DFT results

r²SCAN gives Na2GaAlO4 in P2/m a K0 of 143 GPa. r²SCAN predicts that Ir₂Fe₅Mn in P4/mmm, No. 123 has a K0 of 192 GPa. r²SCAN gives BeZn₃O₄ in I4̄2m, No. 121 a K0 of 166 GPa. r2SCAN+rVV10 gives PaLaC₂ in R3̄m, No. 166 a K0 of 135 GPa. r2SCAN+U gives GeV₂O₆ in P1̄, No. 2 a K0 of 153 GPa. r²SCAN gives CdCu₂SiTeSe₃ in Cm, No. 8 a K0 of 63 GPa. r2SCAN+U gives Mo₂FeAgO₈ in C2/c, No. 15 a K0 of 41 GPa. r²SCAN predicts that Au4Ge3P5 in P1 has a K0 of 91 GPa.